DFT results

Q: What does r2SCAN+rVV10//rev-vdW-DF2 give for H2O* dissociation to OH* + H* on Cl/Mo(110) with 5.3 Cl atoms/nm² (slab cell with a surface area of 1.12 nm²) (remark: the same calculation in rev-vdW-DF2 missed its lab check on clean surfaces' barriers)?
A: The activation barrier from the adsorbed reactant is 0.79 eV, the reverse activation barrier from the separately adsorbed products is 1.96 eV and the energy of the transition state less that on the clean surface, both relative to the gas is 0.49 eV.

Task: estimate the rev-vdW-DF2 result for the reaction Al(N(CH3)2)I* → Al(N(CH3)2)* + I* on Al/Cu-terminated η2-CuAl(001) (axes b < c < a) (remark: this method missed its lab check).
Answer: activation barrier from the adsorbed reactant 0.39 eV

Q: What does r2SCAN+rVV10//rev-vdW-DF2 give for Al(CH3)Cl* → AlCl* + CH3* on Al-terminated Ni2Al3(10-11) (remark: the same calculation in rev-vdW-DF2 missed its lab check; the barrier may be too low, as DFT didn't follow the whole path)?
A: The activation barrier from the adsorbed reactant is 0.35 eV.

Q: What does rev-vdW-DF2 give for the reaction IrF6* → IrF5* + F* on Si-terminated IrSi(011) (axes b < a < c) precovered with 7.6 I per nm² (slab cell with a surface area of 1.57 nm²) (remark: this method missed its lab check on clean surfaces' barriers; the layer rearranges into a higher form than its reference, and a lower one may exist)?
A: The activation barrier from the adsorbed reactant is 0.21 eV.

Task: estimate the optB88-vdW//rev-vdW-DF2 result for bond scission in SiH3N(CH3)2* giving SiH2N(CH3)2* + H* on Si-terminated tetragonal MoSi2(112) after adsorption of an additional 16.9 Si atoms nm⁻² (slab cell with a surface area of 1.24 nm²) (remark: the same calculation in rev-vdW-DF2 missed its lab check on clean surfaces' barriers; the surface itself rearranges; the layer has a lower arrangement that the search missed; the layer rearranges into a lower form than its reference).
Answer: activation barrier from the adsorbed reactant 1.09 eV

Q: What does rev-vdW-DF2 give for RuCl2(CO)3* dissociation to RuCl(CO)3* + Cl* on B/Ru(0001) with 23.6 B atoms/nm² (slab cell with a surface area of 1.02 nm²) (remark: this method missed its lab check on clean surfaces' barriers; the surface itself rearranges; the layer has a lower arrangement that the search missed; the saddle has no imaginary mode on a rigid slab; the search may have missed a lower arrangement of the layer; further bonds break past the saddle)?
A: The activation barrier from the adsorbed reactant is 0.27 eV.

Q: What does r2SCAN+rVV10//rev-vdW-DF2 give for the surface reaction Al(CH3)Cl2* → Al(CH3)Cl* + Cl* over θ-CuAl2(101) (Al/Cu termination) (remark: the same calculation in rev-vdW-DF2 missed its lab check)?
A: The activation barrier from the adsorbed reactant is 0.07 eV and the energy of the transition state relative to the gas-phase reactant is -1.57 eV.

Task: estimate the r2SCAN+rVV10//rev-vdW-DF2 result for SiH3CH3* → SiH2CH3* + H* on O-precovered, Si-terminated Mo3Si(110) (17.0 O/nm²) (slab cell with a surface area of 1.35 nm²) (remark: the same calculation in rev-vdW-DF2 missed its lab check on clean surfaces' barriers; the surface itself rearranges; the layer rearranges into a lower form than its reference; it may split as it lands; the layer has a lower arrangement that the search missed; counts from the reactant's rearranged layer; the top may be too high, as its layer is in a higher form than the reactant's; the search may have missed a lower arrangement of the layer; may include a further rebuilding of the surface).
Answer: activation barrier from the adsorbed reactant 1.11 eV

Task: estimate the optB88-vdW//rev-vdW-DF2 result for the reaction Co(tmeda)Cl2* → Co(CH3N(CH2)CH2CH2N(CH3)CH3)Cl2* + H* on Si-terminated CoSi2(111) precovered with 6.1 Co per nm² (1.49 nm² cell, tmeda: tetramethylethylenediamine) (remark: the same calculation in rev-vdW-DF2 missed its lab check on clean surfaces' barriers; an adsorbed state may be short-lived; the barrier may be too high, as the path starts above the reactants' lowest state).
Answer: activation barrier from the adsorbed reactant 1.00 eV

Task: estimate the rev-vdW-DF2 result for the reaction Ni(EtCp)2* → Ni(EtCp)* + (EtCp)* on Ni/Si-terminated NiSi(111) precovered with 5.2 Cl per nm² (1.54 nm² cell) (remark: this method missed its lab check on clean surfaces' barriers; the layer rearranges into a higher form than its reference, and a lower one may exist; the search may have missed a lower arrangement of the layer; a lower path may have been missed; DFT didn't follow the whole path; the saddle is mainly another motion than the bond's breaking).
Answer: activation barrier from the adsorbed reactant 1.18 eV

Q: What does optB88-vdW//rev-vdW-DF2 give for the elementary step H2O(ad) → OH(ad) + H(ad) on acac-modified Rh(111) (ligand density 1.9 nm⁻²) (1.57 nm² cell, acac: acetylacetonate) (remark: the same calculation in rev-vdW-DF2 missed its lab check on clean surfaces' barriers)?
A: The activation barrier from the adsorbed reactant is 1.05 eV and the reverse activation barrier from the separately adsorbed products is 0.78 eV.

Task: estimate the r2SCAN+rVV10//rev-vdW-DF2 result for the reaction Al(iPr-amd)(CH3)* → Al(iPr-amd)* + CH3* on Co(0001) (iPr-amd: N,N'-diisopropylacetamidinate) (remark: the same calculation in rev-vdW-DF2 missed its lab check; its magnetic state may differ from rev-vdW-DF2's).
Answer: activation barrier from the adsorbed reactant 1.53 eV

Task: estimate the RPBE//rev-vdW-DF2 result for TaCl5* → TaCl4* + Cl* on H-precovered, Al-terminated Al3Ta(110) (17.2 H/nm²) (slab cell with a surface area of 1.4 nm²) (remark: the surface itself rearranges; it may split as it lands; the search may have missed a lower arrangement of the layer; may include a further rebuilding of the surface).
Answer: activation barrier from the adsorbed reactant 0.20 eV

Task: estimate the RPBE//rev-vdW-DF2 result for SiH2I2* dissociation to SiHI2* + H* on the Co/Si termination of CoSi(100), EtCp-precovered at 1.9 nm⁻² (slab cell with a surface area of 1.56 nm²) (remark: it may split as it lands).
Answer: activation barrier from the adsorbed reactant 0.19 eV

Q: What does r2SCAN+rVV10//rev-vdW-DF2 give for the reaction SiH2Cl2* → SiH2Cl* + Cl* on Si-terminated tetragonal WSi2(112) precovered with 4.8 CH3 per nm² (slab cell with a surface area of 1.24 nm²) (remark: the same calculation in rev-vdW-DF2 missed its lab check on clean surfaces' barriers; the barrier may be too high, as the path starts above the reactants' lowest state; the layer rearranges into a higher form than its reference, and a lower one may exist)?
A: The activation barrier from the adsorbed reactant is 1.81 eV, the energy of the transition state relative to the gas-phase reactant is 1.52 eV and the energy of the transition state less that on the clean surface, both relative to the gas is 1.33 eV.

Task: estimate the rev-vdW-DF2 result for *SiI2 → *SiI + *I on the Si/Ti-terminated Ti5Si3(0001) facet (remark: this method missed its lab check; the program warned about an electronic state; further bonds break past the saddle).
Answer: activation barrier from the adsorbed reactant 0.98 eV and energy of the transition state relative to the gas-phase reactant -2.97 eV

Q: What does rev-vdW-DF2 give for the reaction Ir(C2H4)2(acac)* → Ir(C2H4)(acac)* + C2H4* on Ir(111) precovered with 23.0 B per nm² (1.61 nm² cell, acac: acetylacetonate) (remark: this method missed its lab check on clean surfaces' barriers; the layer has a lower arrangement that the search missed; the search may have missed a lower arrangement of the layer; DFT didn't follow the whole path)?
A: The activation barrier from the adsorbed reactant is 0.84 eV and the energy of the transition state relative to the gas-phase reactant is -1.88 eV.

Task: estimate the rev-vdW-DF2 result for SiClI2(ads) → SiI2(ads) + Cl(ads) on HfSi(210) (Si termination, b < c < a setting) (remark: this method missed its lab check; only an estimate, as no saddle converged).
Answer: activation barrier from the adsorbed reactant 0.19 eV

Q: What does RPBE//rev-vdW-DF2 give for the reaction Sc(Me-amd)(Cp)* → Sc(Me-amd)* + (Cp)* on Sc/Si-terminated ScSi(010) (axes c < a < b) (Me-amd: N,N'-dimethylacetamidinate)?
A: The activation barrier from the adsorbed reactant is 1.59 eV.

Q: What does r2SCAN+rVV10//rev-vdW-DF2 give for H2O(ads) → OH(ads) + H(ads) on RhSi(011) (MnP structure, b < a < c), Si termination, Si precoverage 12.6 nm⁻² (slab cell with a surface area of 1.58 nm²) (remark: the same calculation in rev-vdW-DF2 missed its lab check on clean surfaces' barriers; the surface itself rearranges; the layer rearranges into a higher form than its reference, and a lower one may exist; the search may have missed a lower arrangement of the layer)?
A: The activation barrier from the adsorbed reactant is 0.17 eV, the reverse activation barrier from the separately adsorbed products is 1.35 eV, the energy of the transition state relative to the gas-phase reactant is -0.44 eV and the energy of the transition state less that on the clean surface, both relative to the gas is 0.02 eV.

Q: What does rev-vdW-DF2 give for the Ti(CH3)–Cl bond-breaking step Ti(CH3)Cl* → Ti(CH3)* + Cl* on Al-terminated Al3Ti(110) with 5.7 Al(CH3) nm⁻² preadsorbed (slab cell with a surface area of 1.4 nm²) (remark: this method missed its lab check on clean surfaces' barriers; the layer has a lower arrangement that the search missed; the barrier may be too high, as the path starts above the reactants' lowest state; the layer rearranges into a higher form than its reference, and a lower one may exist; the search may have missed a lower arrangement of the layer)?
A: The activation barrier from the adsorbed reactant is 0.93 eV and the energy of the transition state less that on the clean surface, both relative to the gas is -0.16 eV.

Task: estimate the rev-vdW-DF2 result for the reaction H2* → 2 H* on Al-terminated γ-TiAl(110) precovered with 10.2 CH3 per nm² (slab cell with a surface area of 1.37 nm²) (remark: this method missed its lab check on clean surfaces' barriers; the surface itself rearranges; the layer rearranges into a lower form than its reference; the layer has a lower arrangement that the search missed; counts from the reactant's rearranged layer; may include a further rebuilding of the surface).
Answer: activation barrier from the adsorbed reactant 1.28 eV and reverse activation barrier from the separately adsorbed products 2.74 eV

Task: estimate the r2SCAN+rVV10//rev-vdW-DF2 result for SiICH3* → CH3* + SiI* on Si-terminated Mo5Si3(110) (remark: the same calculation in rev-vdW-DF2 missed its lab check).
Answer: activation barrier from the adsorbed reactant 1.64 eV

Q: What does optB88-vdW//rev-vdW-DF2 give for the reaction SiH3N(CH3)2* → SiH2N(CH3)2* + H* on Si-terminated NbSi2(10-12) precovered with 16.3 F per nm² (1.53 nm² cell) (remark: the same calculation in rev-vdW-DF2 missed its lab check on clean surfaces' barriers; the surface itself rearranges; it may split as it lands; the layer has a lower arrangement that the search missed; the layer rearranges into a higher form than its reference, and a lower one may exist; may include a further rebuilding of the surface)?
A: The activation barrier from the adsorbed reactant is 1.06 eV.

Q: What does r2SCAN+rVV10//rev-vdW-DF2 give for the reaction Al(C2H5)2(EtCp)* → Al(C2H5)2* + (EtCp)* on Al/Ru-terminated RuAl(110) (remark: the same calculation in rev-vdW-DF2 missed its lab check; an adsorbate's ring lies on the surface, and has nearly left its metal; the slab's lower magnetic state isn't used)?
A: The activation barrier from the adsorbed reactant is 0.24 eV.

Task: estimate the optB88-vdW//rev-vdW-DF2 result for the reaction SiH2Cl2* → SiHCl2* + H* on Ni-terminated δ-Ni2Si(100) (axes b < a < c) precovered with 2.9 PF3 per nm² (slab cell with a surface area of 1.05 nm²) (remark: the same calculation in rev-vdW-DF2 missed its lab check on clean surfaces' barriers; the layer rearranges into a higher form than its reference, and a lower one may exist; it may split as it lands).
Answer: activation barrier from the adsorbed reactant 0.05 eV

Task: estimate the optB88-vdW//rev-vdW-DF2 result for the SiH3CH3* → CH3* + SiH3* step on Si-terminated C54 TiSi2(111) at an Cl pre-coverage of 10.3 nm⁻² (slab cell with a surface area of 1.36 nm²) (remark: the same calculation in rev-vdW-DF2 missed its lab check on clean surfaces' barriers; the surface itself rearranges; the layer rearranges into a lower form than its reference; the layer has a lower arrangement that the search missed; the barrier may be too high, as the path starts above the reactants' lowest state; counts from the reactant's rearranged layer; the top may be too high, as its layer is in a higher form than the reactant's; may include a further rebuilding of the surface).
Answer: activation barrier from the adsorbed reactant 3.07 eV

Q: What does optB88-vdW//rev-vdW-DF2 give for the dissociation SiH3Cl* → SiH2Cl* + H* on the mixed Ru/Si-terminated RuSi(110) surface (CsCl structure) precovered with 3.1 PF3 per nm² (slab cell with a surface area of 0.97 nm²) (remark: the same calculation in rev-vdW-DF2 missed its lab check on clean surfaces' barriers; it may split as it lands)?
A: The activation barrier from the adsorbed reactant is 0.25 eV.

Task: estimate the rev-vdW-DF2 result for Al–Cl bond cleavage (Al(CH3CH(CH2)CH3)3Cl* → Al(CH3CH(CH2)CH3)3* + Cl*) on the Al/Ir termination of IrAl(110) (remark: this method missed its lab check; a bond is so stretched that an adsorbate may be little more than its pieces; the saddle has no imaginary mode on a rigid slab; the barrier may be too low, as DFT didn't follow the whole path).
Answer: activation barrier from the adsorbed reactant 0.55 eV

Q: What does rev-vdW-DF2 give for the reaction Zr(MeCp)* → Zr(cyclo[C(CH2)CHCHCHCH])* + H* on Al-terminated D023-ZrAl3(110) (remark: this method missed its lab check; the barrier may be too low, as DFT didn't follow the whole path)?
A: The activation barrier from the adsorbed reactant is 0.93 eV.

Q: What does optB88-vdW//rev-vdW-DF2 give for the reaction CH2N* → CH2* + N* on Al-terminated NiAl(100) (remark: the same calculation in rev-vdW-DF2 missed its lab check)?
A: The activation barrier from the adsorbed reactant is 1.29 eV.

Task: estimate the RPBE//rev-vdW-DF2 result for HCN(ads) → CH(ads) + N(ads) on TaSi2(10-12) (Si termination, Si precoverage 7.9 nm⁻²) (slab cell with a surface area of 1.53 nm²).
Answer: activation barrier from the adsorbed reactant 1.20 eV, energy of the transition state relative to the gas-phase reactant 0.43 eV and energy of the transition state less that on the clean surface, both relative to the gas 0.82 eV